InGaZnO4 in P2/m, Fe on Ga's site, Ga and Zn ordered in rows, charge +1, spin 2, about Cs symmetry, nucleus: Ga with 5 O at 1.87 to 2.15 Å, 3.32 Å from the atom with the most spin, mean of 2 alike / HSE06 hybrid DFT (remark: the isotropic part lacks core polarization) / Fermi contact term for ⁶⁹Ga 7.63 MHz / dipolar hyperfine coupling T(⁶⁹Ga) (A∥ = A_iso + 2T) 0.88 MHz
the gas-phase reaction ZnI2 → ZnI + I / a collision-limit estimate on PBE0-D3(BJ) (remark: not checked against measurements) / maximum possible log10 k∞ at 200 °C, k∞ in s⁻¹ -16.6 / maximum possible log10 k∞ at 300 °C, k∞ in s⁻¹ -10.7 / maximum possible log10 k∞ at 400 °C, k∞ in s⁻¹ -6.6
an adlayer of atomic H on Si-terminated C54-TiSi2(111), 1.36 nm² cell / rev-vdW-DF2 (remark: not checked against measurements) / mean energy of formation per adsorbate from H2(g) at 0.7 per nm² -0.26 eV / mean energy of formation per adsorbate from H2(g) at 4.4 per nm² -0.24 eV
amorphous Si2N2O, one N2 molecule, at one cell's lowest site, centred 3.21 Å from the nearest atom of the undisturbed glass, closest contact N to O 3.08 Å / rev-vdW-DF2 on r2SCAN+rVV10 geometries (remark: not checked against measurements; a learned potential made the glass; for the intact gas, which may also react with the glass) / solution energy (relative to the free gas, negative if bound) -0.29 eV
(0001)-oriented β-Si3N4 with surface concentrations of 6.0 × 10¹⁴ NH2/cm² and 6.0 × 10¹⁴ NH/cm², N atom (in F4H3MoN2; bonded to H, N and Mo) of the adsorbed product of the step N-MoF5* + N2H4 → N-MoF4(NHNH2)* + HF (earlier: MoF6 binds at N-H and loses F as HF), adsorbed at an areal density of 0.67/nm² / PBEsol ΔSCF on r2SCAN+rVV10 geometries (remark: its lab check passed, but had no case like this; the product may have lower forms; less sure, as electrons probably drifted into a level that the hole pulls down) / binding energy E_b of the nitrogen 1s level with respect to the vacuum level of the surface without adsorbates (calibrated to one measured line) 403.11 eV / N 1s core-level shift with respect to the substrate line 2.56 eV
the gas-phase oxidative addition Pt(CH3)2(cod) + SiH2Cl2 → PtH(SiHCl2)(CH3)2(cod), cod: 1,5-cyclooctadiene / r2SCAN-D4//ωB97X-D3(BJ) (remark: the same calculation in ωB97M-V missed its lab check on activation energies) / enthalpy of activation at 298 K (singlet pathway, from separated reactants) 45.8 kJ mol⁻¹
AlN in No. 186, ordered Y-for-Al substitution (1 per 2 Al sites), wurtzite phase, neutral AlYN2 cell with P3m1 symmetry, Y ordered in complete (0001) layers, under uniaxial tensile stress along [0001] / r2SCAN meta-GGA / lateral strain normal to both the tensile axis and [2-1-10] at 15% elongation -3.6 % / lateral strain normal to both the tensile axis and [2-1-10] at 17.5% elongation -3.8 % / lateral strain normal to both the tensile axis and [2-1-10] at 20% elongation -3.8 % / lateral strain normal to both the tensile axis and [2-1-10] at 22.5% elongation -3.6 %
perovskite polymorph of GdScO3, epitaxial (001) film, -2% in-plane biaxial strain, P21/m symmetry / DFT (PBEsol) (remark: not checked against measurements) / lowest optical phonon frequency ω(Γ) for the 20-atom cell with no LO-TO correction 76 cm⁻¹ / highest long-wavelength optical phonon frequency (20-atom cell, no longitudinal-transverse splitting) 683 cm⁻¹